Calculated properties

1. Bi8Te3 in R-3m: r²SCAN+rVV10 G-modulus 19 GPa, Young's modulus E 49 GPa
2. B2AsP in I-42d: r2SCAN G-modulus 155 GPa, Young's modulus E 349 GPa
3. Au<sub>7</sub>Cu<sub>3</sub> in P4/mmm: r2SCAN G-modulus 23 GPa, Young's modulus E 67 GPa
4. AlInAg<sub>2</sub>Te<sub>4</sub> in I-4: r2SCAN G-modulus 16 GPa, Young's modulus E 42 GPa
5. Bi<sub>2</sub>PtLu<sub>6</sub> in P-62m: r2SCAN G-modulus 37 GPa, Young's modulus E 95 GPa
6. ZnLaCsTe<sub>3</sub> in Cmcm: r2SCAN G-modulus 8 GPa, Young's modulus E 20 GPa
7. TiAlFeO<sub>5</sub> in Cmc2<sub>1</sub>: r²SCAN+U G-modulus 86 GPa, Young's modulus E 226 GPa
8. Sn<sub>3</sub>GaSr<sub>4</sub> in Pmm2: r2SCAN G-modulus 26 GPa, Young's modulus E 62 GPa